First-principles data

Within r2SCAN, tetragonal CuTiZr2 in P4/mmm is found to have an electrons per atom (filled shells, Zr 4d) of 3.3, a band centre from the Fermi level (filled shells, Zr 4d) of -1.63 eV, an electrons per atom (filled shells, Ti 3d) of 2.8, a band centre from the Fermi level (filled shells, Ti 3d) of -1.14 eV, an electrons per atom (filled shells, Cu 3d) of 9.7 and a band centre from the Fermi level (filled shells, Cu 3d) of -3.45 eV.